La1 Na1 Se4 Sn1 (Ama2)
functional: r2SCAN+rVV10
density: 5.08 g/cm³
cohesive energy: 4.14 eV/atom

Al1 Mn1 Os2 (Fm-3m)
functional: r2SCAN
density: 14.48 g/cm³
cohesive energy: 6.09 eV/atom
states at Fermi level: 0.36 per eV per atom

Bi2 Se4 Sn1 (C2/m)
functional: r2SCAN+rVV10
density: 6.83 g/cm³
energy above competing phases: 19 meV/atom
cohesive energy: 3.20 eV/atom

Ba1 Na2 P2 (I4/mmm)
functional: r2SCAN
density: 3.29 g/cm³
energy above competing phases: 18 meV/atom
cohesive energy: 2.97 eV/atom

FeGeSe2 (Aem2)
functional: r2SCAN
density: 4.97 g/cm³
cohesive energy: 3.67 eV/atom

KNaTi2O5 (Cm)
functional: r2SCAN+rVV10
density: 3.02 g/cm³
energy above competing phases: 55 meV/atom
cohesive energy: 5.81 eV/atom

Ca1 Cs1 O4 Ta1 (P4/nmm)
functional: r2SCAN
density: 6.19 g/cm³
energy above competing phases: 48 meV/atom
cohesive energy: 6.11 eV/atom

hexagonal lanthanum oxysulfide
functional: r2SCAN
density: 5.72 g/cm³
energy above competing phases: -121 meV/atom
cohesive energy: 6.76 eV/atom
experimental value: density 5.77 g/cm³

N8 Nb2 Zn7 (F-43m)
functional: r2SCAN
density: 6.09 g/cm³
energy above competing phases: 45 meV/atom
cohesive energy: 4.02 eV/atom

B1 Ir1 Pt1 (P-3m1)
functional: r2SCAN
density: 18.00 g/cm³
energy above competing phases: 74 meV/atom
cohesive energy: 6.51 eV/atom
states at Fermi level: 0.35 per eV per atom

Lu3Al2F15 (P-1)
functional: r2SCAN
density: 4.95 g/cm³
energy above competing phases: 53 meV/atom
cohesive energy: 5.80 eV/atom

Al1 Li1 Si2 Zr1 (P3m1)
functional: r2SCAN
density: 3.32 g/cm³
energy above competing phases: 224 meV/atom
cohesive energy: 4.36 eV/atom
states at Fermi level: 0.20 per eV per atom

huntite-type neodymium aluminum borate
functional: r2SCAN
density: 4.16 g/cm³
energy above competing phases: -13 meV/atom
experimental value: density 4.15 g/cm³ (huntite, from lattice constants)

Cl6 In1 Nb1 (P312)
functional: r2SCAN+rVV10
density: 3.13 g/cm³
energy above competing phases: 103 meV/atom
cohesive energy: 3.61 eV/atom

Nb3 S4 (P63/m)
functional: r2SCAN+rVV10
density: 5.01 g/cm³
energy above competing phases: -10 meV/atom
cohesive energy: 5.97 eV/atom
states at Fermi level: 0.46 per eV per atom

platinum digermanide (Fm-3m)
functional: r2SCAN
density: 10.38 g/cm³
energy above competing phases: 67 meV/atom
cohesive energy: 4.75 eV/atom
states at Fermi level: 0.37 per eV per atom

Ir2 Li5 (P4/mbm)
functional: r2SCAN+rVV10
density: 6.75 g/cm³
energy above competing phases: 47 meV/atom
cohesive energy: 3.46 eV/atom
states at Fermi level: 0.26 per eV per atom

Cs2NaAl3F12 (R-3m)
functional: r2SCAN+rVV10
density: 3.90 g/cm³
energy above competing phases: -28 meV/atom
cohesive energy: 5.07 eV/atom

YBeBO4 (I-4)
functional: r2SCAN
density: 4.29 g/cm³
energy above competing phases: 122 meV/atom
cohesive energy: 6.78 eV/atom

HgAlS2 (C2/m)
functional: r2SCAN+D4
density: 5.13 g/cm³
energy above competing phases: 24 meV/atom

Ca2 H4 Pd1 (I4mm)
functional: r2SCAN
density: 3.59 g/cm³
cohesive energy: 3.01 eV/atom
states at Fermi level: 0.346 per eV per atom

La5 Te8 Tl1 (I-4)
functional: r2SCAN
density: 6.80 g/cm³
energy above competing phases: 7 meV/atom
cohesive energy: 4.58 eV/atom

Ni1 P2 Ta1 (Pnma)
functional: r2SCAN
density: 8.95 g/cm³
energy above competing phases: 288 meV/atom
cohesive energy: 5.31 eV/atom
states at Fermi level: 0.41 per eV per atom

CaBi2Br2 (P-3m1)
functional: r2SCAN
density: 5.36 g/cm³
energy above competing phases: 33 meV/atom
cohesive energy: 3.22 eV/atom

Na6 O4 (C2/m)
functional: r2SCAN+rVV10
density: 2.40 g/cm³
cohesive energy: 3.09 eV/atom

A15 Zr3Hg
functional: PBEsol
density: 9.38 g/cm³
states at Fermi level: 0.74 per eV per atom

Be1 Li1 Sb1 (Pnma)
functional: r2SCAN+rVV10
density: 4.35 g/cm³
energy above competing phases: 67 meV/atom
cohesive energy: 3.04 eV/atom

BiVO4 (Pmn21)
functional: PBEsol
density: 6.07 g/cm³
experimental value: BiVO4 (pucherite, Pbcn): density 6.57 g/cm³ (calculated from X-ray cell)

Be1 C2 N3 Te1 (C2/m)
functional: r2SCAN+rVV10
density: 3.17 g/cm³
energy above competing phases: 432 meV/atom
cohesive energy: 5.12 eV/atom
states at Fermi level: 0.09 per eV per atom

Al5 C4 N6 Si5 (P3m1)
functional: r2SCAN
density: 3.29 g/cm³
energy above competing phases: 95 meV/atom
cohesive energy: 5.98 eV/atom
states at Fermi level: 0.06 per eV per atom

Lu2 Ru1 Zn1 (Fm-3m)
functional: r2SCAN
density: 11.14 g/cm³
energy above competing phases: 52 meV/atom
cohesive energy: 4.55 eV/atom
states at Fermi level: 0.54 per eV per atom

N2 Na2 Ta1 (P-3m1)
functional: r2SCAN
density: 5.58 g/cm³
energy above competing phases: 63 meV/atom
cohesive energy: 4.77 eV/atom
states at Fermi level: 0.22 per eV per atom